BF3 adsorbed on α-cristobalite SiO2(101) with 4.9 single silanols per nm², coverage 0.61 per nm², intact / r²SCAN+rVV10 / substrate deformation energy E$_{def}$,sub 0.27 eV / adsorbate deformation energy 0.92 eV / interaction energy of the strained adsorbate and surface in the distortion/interaction analysis -1.90 eV / change in nonlocal dispersion energy on adsorption -0.14 eV / ZPE change on adsorption 0.03 eV / top harmonic vibrational wavenumber of the adsorbate 1293 1/cm
tBuOH adsorbed on fluorinated α-Al2O3(0001), with 15.3 bridging F per nm², adsorbed without dissociation, 0.73/nm² / r²SCAN+rVV10 / substrate deformation energy E$_{def}$,sub 0.03 eV / adsorbate deformation energy 0.00 eV / interaction energy of the strained adsorbate and surface in the distortion/interaction analysis -0.38 eV / change in nonlocal dispersion energy on adsorption -0.24 eV
Ti(OMe)4 adsorbed on Si(100)-(2×1), with one H on each dimer atom, coverage 0.85 per nm², intact / r²SCAN+rVV10 / substrate deformation energy E$_{def}$,sub 0.01 eV / adsorbate deformation energy 0.05 eV / interaction energy of the strained adsorbate and surface in the distortion/interaction analysis -0.58 eV / change in nonlocal dispersion energy on adsorption -0.39 eV